PbSe2Sn (space group P4/mmm), under biaxial strain of -1.6% in the (001) plane | BEEF-vdW (remark: without LO-TO splitting) | ω_max(Γ): 83 cm^-1
CsRb3S2 (space group P-4m2) | GGA-PBEsol (remark: without LO-TO splitting) | ω_max(Γ): 178 cm^-1